DFT (r2SCAN) gives the (010) surface of Sr₃Pd₂Ag₂Ge₄ (space group Immm, No. 71) (Sr₃Pd₂Ag₂Ge₄-terminated, with Sr₃Pd₂Ag₂Ge₄ beneath) a work function of 3.57 eV.

DFT (r2SCAN) gives the (331) surface of rock-salt NbN (Nb-terminated, with N beneath) a work function of 4.15 eV. In the lab, NbN (Fm-3m) shows a work function of 4.72 eV (MOCVD film, few at.% C and O).

DFT (r2SCAN) gives the (100) surface of IrGa3 (space group P42/mnm) (ending in 2 Ga over Ir) a work function of 4.24 eV.

DFT (r2SCAN) gives the (103) surface of CaCo₂GeSi (space group I4mm, No. 107) (Co-terminated, with Ge beneath) a work function of 3.93 eV.

DFT (r2SCAN) predicts that the (100) surface of L21 Ni₂MnSb (terminated by half a plane of Ni, with MnSb beneath) has a work function of 4.30 eV.

DFT (r2SCAN) predicts that the (110) surface of LaPd₄Sb (space group Cmmm, No. 65) (LaPd-terminated, with Pd beneath) has a work function of 3.22 eV.

DFT (r2SCAN) gives the (210) surface of Y5Al3C4 (space group P4/mbm) (ending in YC over Al) a work function of 3.13 eV.

DFT (r2SCAN) gives the (101) surface of LaPd₄In₂ (space group I4/mmm, No. 139) (terminated by half a plane of La, with In beneath) a work function of 3.47 eV.

DFT (r2SCAN) gives the (100) surface of Ru2FeAl (space group Fm-3m) (ending in 2 Ru over FeAl) a work function of 4.28 eV.

DFT (r2SCAN) gives the (0001) surface of Co₆Sn₄B (space group P6₃/mmc, No. 194) (terminated by 2 Sn, with 3 Co beneath) a work function of 4.59 eV.

DFT (r2SCAN) gives the (010) surface of Bi3PtO7 (space group C2221) (ending in half a plane of O over 2 Bi, half a plane of O and 4 O) a work function of 5.15 eV.

DFT (r2SCAN) predicts that the (10-11) surface of La₃Ga₅TaO₁₄ (space group P321, No. 150) (Ga-terminated, with 2 O beneath) has a work function of 3.52 eV.